Q: What does DFT-r2SCAN give for ScZrSb in I4/mmm?
A: The λ at the reflectance dip is 500 nm and the minimum reflectance of the dip is 38 %.

Q: What does DFT-r2SCAN give for Sc6RhBi2 in P-62m?
A: The λ at the reflectance dip is 550 nm and the minimum reflectance of the dip is 37 %.

Q: What does DFT-r2SCAN give for FeRuSi2 in Pmma?
A: The λ at the reflectance dip is 730 nm and the minimum reflectance of the dip is 42 %.

Task: estimate the DFT-r2SCAN result for LaRu in Pnma.
Answer: λ at the reflectance dip 570 nm and minimum reflectance of the dip 54 %

Task: estimate the r2SCAN+rVV10 result for Ga3Bi2 in R-3c.
Answer: λ at the reflectance dip 690 nm and minimum reflectance of the dip 65 %

Q: What does DFT-r2SCAN give for CaTiIr in P4/nmm?
A: The λ at the reflectance dip is 550 nm and the minimum reflectance of the dip is 32 %.

Task: estimate the DFT-r2SCAN result for CoRuAl2 in P4/mmm.
Answer: λ at the reflectance dip 670 nm and minimum reflectance of the dip 43 %

Task: estimate the DFT-r2SCAN result for SrAg3Au in Cmcm.
Answer: λ at the reflectance dip 690 nm and minimum reflectance of the dip 64 %